First-principles data

The (010) surface plane of Nb2Ni2GeSi [#26] (7.1 Å film) was studied in r²SCAN, where its density of states within about 0.2 eV of the Fermi level equals 0.906 states/eV per atom.
A (110) film of ScPt2In (about 9 Å thick, with Ga for the outermost In) was studied in MS0, where its density of states within about 0.2 eV of the Fermi level equals 0.397 states/eV per atom.
Within optB88-vdW, the (100) surface of CuAsSe [Pnma] (17.4 Å film) is found to have a density of states within about 0.2 eV of the Fermi level of 0.082 states/eV per atom.
Within TASK, the (110) surface plane of ZrAu2Ga [#225] (9.3 Å film) is found to have a density of states within about 0.2 eV of the Fermi level of 0.616 states/eV per atom.
A (10-10) film of YRhZn (about 12 Å thick (on the ordered crystal's own axes)) was studied in HISS+SOC, where its density of states within about 0.2 eV of the Fermi level equals 0.300 states/eV per atom.
An ultrathin sheet of Nb2CSe2 [#166] (3 layers) was studied in r²SCAN+D3(BJ), where its density of states within about 0.2 eV of the Fermi level equals 0.229 states/eV per atom.
The (10-10) surface of Pd6Ge2As [P-62m] (17.8 Å film) was studied in PBEsol, where its density of states within about 0.2 eV of the Fermi level equals 0.238 states/eV per atom.
Within r²SCAN, the (10-10) surface plane of Zr3In [#194] (10.8 Å film) is found to have a density of states within about 0.2 eV of the Fermi level of 0.893 states/eV per atom.
The (110) surface of Ni3Sn2Sb [Cmcm] (11.8 Å film) was studied in r²SCAN+rVV10, where its density of states within about 0.2 eV of the Fermi level equals 0.544 states/eV per atom.
Within HSE06, Y3Ru2Ni [#123] is found to have a density of states within about 0.2 eV of the Fermi level of 0.310 states/eV per atom.
Within r²SCAN, the (10-10) surface of Mn2Ga2Sn [P-3m1] (3.8 Å film) is found to have a density of states within about 0.2 eV of the Fermi level of 0.488 states/eV per atom, a spin polarisation near the Fermi level of 14.32 % and a largest spin moment on one atom of 4.008 μB.
Within HSE06, the (010) surface plane of Sc4NS [#12] (6.7 Å film) is found to have a density of states within about 0.2 eV of the Fermi level of 0.694 states/eV per atom.
The (110) surface plane of TiVRhGa [#216] (8.6 Å film) was studied in PBEsol, where its density of states within about 0.2 eV of the Fermi level equals 0.805 states/eV per atom, its spin polarisation near the Fermi level equals 22.04 % and its largest spin moment on one atom equals 2.094 μB.
The (001) surface plane of MnCo2 [#63] (7.8 Å film) was studied in vdW-DF2, where its density of states within about 0.2 eV of the Fermi level equals 1.598 states/eV per atom, its spin polarisation near the Fermi level equals 1.98 % and its largest spin moment on one atom equals 1.573 μB.
The (11-20) surface plane of potassium hexafluoroplatinate(V) (KPtF6) [#166] (11.4 Å film) was studied in r²SCAN+D3(BJ)+SOC (remark: doubtful: the average over energy may be far from the value at the Fermi level itself, and can even change the other way), where its density of states within about 0.2 eV of the Fermi level equals 0.701 states/eV per atom.
Ta5W [#123] was studied in LDA, where its density of states within about 0.2 eV of the Fermi level equals 1.117 states/eV per atom.
A (001) film of LaCoGe2 (about 8 Å thick, with Ni for the outermost Co) was studied in PBEsol, where its density of states within about 0.2 eV of the Fermi level equals 0.614 states/eV per atom.
The (10-10) surface of Zr2MoB6 [P6/mmm] (9.3 Å film) was studied in HSE06, where its density of states within about 0.2 eV of the Fermi level equals 0.165 states/eV per atom.
SrNiGe2 [#63] was studied in PBEsol, where its density of states within about 0.2 eV of the Fermi level equals 0.506 states/eV per atom.
Within vdW-DF, the (11-20) surface plane of Ni2SnSb [#187] (9.8 Å film) is found to have a density of states within about 0.2 eV of the Fermi level of 0.633 states/eV per atom.
Within r²SCAN+SOC, the (110) surface plane of AuZn2Ga [#123] (9.8 Å film) is found to have a density of states within about 0.2 eV of the Fermi level of 0.230 states/eV per atom.
The (100) surface of Ag4Al5 [P-1] (16.1 Å film) was studied in PBEsol, where its density of states within about 0.2 eV of the Fermi level equals 0.303 states/eV per atom.
The (100) surface plane of CaCo2B2N [#139] (5.1 Å film) was studied in r²SCAN, where its density of states within about 0.2 eV of the Fermi level equals 0.372 states/eV per atom, its spin polarisation near the Fermi level equals -13.81 % and its largest spin moment on one atom equals 1.306 μB.
Rh6Al2B [#225] was studied in SCAN+rVV10, where its density of states within about 0.2 eV of the Fermi level equals 0.655 states/eV per atom.
The (001) surface of Ra2AuO3 [Immm] (13.4 Å film) was studied in r²SCAN+SOC, where its density of states within about 0.2 eV of the Fermi level equals 0.070 states/eV per atom.
TaNb2 [#139] was studied in HSE06, where its density of states within about 0.2 eV of the Fermi level equals 1.205 states/eV per atom and its mean Fermi velocity equals 5.462 10⁵ m/s.
TiMoAl2 [#44] was studied in r²SCAN+SOC, where its density of states within about 0.2 eV of the Fermi level equals 0.658 states/eV per atom and its mean Fermi velocity equals 2.772 10⁵ m/s.
The (001) surface plane of PdAu2Sn2 [#15] (13.1 Å film) was studied in HSE06, where its density of states within about 0.2 eV of the Fermi level equals 0.343 states/eV per atom.
The (101) surface plane of Fe5PtPd4 [#123] (10.6 Å film) was studied in r²SCAN, where its density of states within about 0.2 eV of the Fermi level equals 0.596 states/eV per atom, its spin polarisation near the Fermi level equals -56.42 % and its largest spin moment on one atom equals 3.416 μB.
An ultrathin sheet of HfSTe [#156] (1 layer) was studied in LDA, where its density of states within about 0.2 eV of the Fermi level equals 0.210 states/eV per atom.
Within PBEsol, the (11-20) surface plane of SrAgCu [#187] (13.4 Å film) is found to have a density of states within about 0.2 eV of the Fermi level of 0.355 states/eV per atom.
A film, in (10-10) orientation, of BaCa3Pd (about 14 Å thick (on the ordered crystal's own axes), with Eu for the outermost Ba) was studied in HSE06, where its density of states within about 0.2 eV of the Fermi level equals 0.644 states/eV per atom, its spin polarisation near the Fermi level equals 11.58 % and its largest spin moment on one atom equals 7.200 μB.